Simulation summary

compound  space group  system  functional  result
hexagonal gallium(III) nitride  P6$_{3}$mc  N recoil, wurtzite, PKA bonded to 4 Ga, 192-atom supercell at 0 K, recoil direction [0.45 -1 0.55 0.56], 32° from the direction to a bonded neighbor, impact parameter 1.0 Å with the Ga atom 1.6 Å ahead, single trajectory at a PKA energy of 15.7 eV  r²SCAN molecular dynamics  time at which the potential energy reaches its maximum 90.7 fs; recoil atom displacement at peak potential energy 1.98 angstrom; Ga–Ga distance of closest approach in the simulation cell 2.48 angstrom; shortest Ga-N interatomic distance in the supercell during the trajectory 1.39 angstrom; N–N distance of closest approach in the simulation cell 1.30 angstrom
molybdenum disulphide  -  Mo recoil, 2H stacking, CN = 6 (S), 150-atom cell, 0 K, cell parameters from r2SCAN+rVV10, launched in the [0.69 0.31 -1 -0.51] direction, 31° off the nearest bond, miss distance 1.2 Å from the S atom 2.1 Å in front, one MD trajectory, 22.6 eV PKA  r²SCAN molecular dynamics  time at which the potential energy reaches its maximum 136.2 fs; recoil atom displacement at peak potential energy 4.04 angstrom; Mo–Mo distance of closest approach in the simulation cell 2.33 angstrom; shortest Mo-S interatomic distance in the supercell during the trajectory 1.86 angstrom; S–S distance of closest approach in the simulation cell 1.95 angstrom
SiC  P63mc  recoiling C atom, 4H polytype, on one of the polytype's inequivalent sites, bonded to 4 Si, 192-atom cell at 0 K, kicked along [0.01 0.04 -0.05 1], 69° from pointing at a bonded neighbour, on a line that passes 0.1 Å from the Si atom 3.1 Å ahead, one trajectory after a recoil of 67.5 eV  r²SCAN molecular dynamics  time at which the potential energy reaches its maximum 51.4 fs; recoil atom displacement at peak potential energy 1.75 angstrom; C–C distance of closest approach in the simulation cell 1.26 angstrom; shortest C-Si interatomic distance in the supercell during the trajectory 0.98 angstrom; Si–Si distance of closest approach in the simulation cell 1.91 angstrom
hexagonal aluminum nitride  P6$_{3}$mc  Al recoil, wurtzite, PKA bonded to 4 N, 192-atom supercell at 0 K, recoil direction [-0.73 1 -0.27 -0.28], 43° from the direction to a bonded neighbor, impact parameter 1.0 Å with the N atom 3.5 Å ahead, single trajectory at a PKA energy of 88.7 eV  r²SCAN molecular dynamics  time at which the potential energy reaches its maximum 63.9 fs; recoil atom displacement at peak potential energy 4.07 angstrom; Al–Al distance of closest approach in the simulation cell 1.53 angstrom; shortest Al-N interatomic distance in the supercell during the trajectory 1.12 angstrom; N–N distance of closest approach in the simulation cell 1.35 angstrom